Computed values

Within DFT-r2SCAN, Ca3Ni2Ga4 (space group C2/m) is found to have a volume of 20.3 Å³/atom.